Calculated properties

| compound | symmetry | method | result |
|---|---|---|---|
| FrTlMnCl4 | P2_1/m, monoclinic | r2SCAN+U+rVV10 | minimum manganese–chlorine bond distance d_min 2.33 Å; minimum thallium–chlorine bond distance d_min 3.12 Å; minimum francium–chlorine bond distance d_min 3.45 Å |
| CrTa2Se4 | C2/m, monoclinic | DFT-r2SCAN | minimum tantalum–selenium bond distance d_min 2.56 Å; minimum chromium–selenium bond distance d_min 2.61 Å |
| CaPd2Ge | Pnma, orthorhombic | DFT-r2SCAN | minimum palladium–germanium bond distance d_min 2.52 Å; minimum calcium–palladium bond distance d_min 2.98 Å |
| Sc2C | Pnnm | DFT-r2SCAN | minimum scandium–carbon bond distance d_min 2.30 Å |
| EuYAgTe3 | Cmcm, orthorhombic | r2SCAN+rVV10 | minimum silver–tellurium bond distance d_min 2.77 Å; minimum yttrium–tellurium bond distance d_min 3.10 Å; minimum europium–tellurium bond distance d_min 3.28 Å |
| Sc2Co2Sn2C | C2/m, monoclinic | DFT-r2SCAN | minimum cobalt–carbon bond distance d_min 1.78 Å; minimum scandium–carbon bond distance d_min 2.36 Å; minimum cobalt–tin bond distance d_min 2.55 Å |
| LaY2Te3 | P-3m1, trigonal | r2SCAN+rVV10 | minimum yttrium–tellurium bond distance d_min 3.06 Å; minimum lanthanum–tellurium bond distance d_min 3.22 Å |
| KCaYCl6 | P-31c, trigonal | r2SCAN+rVV10 | minimum yttrium–chlorine bond distance d_min 2.64 Å; minimum calcium–chlorine bond distance d_min 2.73 Å; minimum potassium–chlorine bond distance d_min 3.10 Å |